| Formula | Symmetry | Case | Theory | Calculated band gap [eV] |
|---|---|---|---|---|
| Fe4Al3 | I4/mmm | - | PBEsol+DMFT | 0.0 |
| V2CrSi6 | C222 | +1% biaxial strain in the (100) plane | OFR2 | 0.0 |